Calculated properties

* bare (0001)-oriented cobalt surface, surface Co atom (bonded to 9 Co, and to F of the adsorbate; 0.1 Å above the adsorbate-free surface's top heavy atom; one of 3 alike) beside intact adsorbed MoF6, coverage 1.19 × 10¹⁴ cm⁻²: RPBE ΔSCF on r2SCAN+rVV10 geometries (remark: its lab check passed, but had no case like this; its calibration, in a metal, may not carry over; at best metastable, as a reacted form is lower; about the mean of a spin-split line) Co 2p3/2 binding energy (referenced to the Fermi level, calibrated to one measured line) 778.12 eV
* bare CoSi2(111), ending in a Si-Co-Si trilayer, surface Co atom (bonded to 7 Si, and to Si of the adsorbate; 0.5 Å below the adsorbate-free surface's top heavy atom; one of 2 alike) beside reacted Si2H6 (split into SiH3 (on Co) and SiH3 (on Co and Si)), coverage 0.91 per nm²: RPBE ΔSCF on r2SCAN+rVV10 geometries (remark: its lab check passed, but had no case like this; its calibration, in a metal, may not carry over; other products may be lower) Co 2p3/2 binding energy (referenced to the Fermi level, calibrated to one measured line) 778.59 eV